DFT results

dissociation of adsorbed Ni(PF₃)₃ into adsorbed Ni(PF₃)₂ and PF₃ on Ni/Si-terminated NiSi(010) (lattice parameters b < a < c)
functional: rev-vdW-DF2
Ni-P distance in the transition state (breaking bond): 2.52 Å
magnitude of the transition state's imaginary frequency (rigid slab): 52 cm-1
net Bader charge on the adsorbate in the transition state: -0.56 e
zero-point correction to the forward barrier: -0.04 eV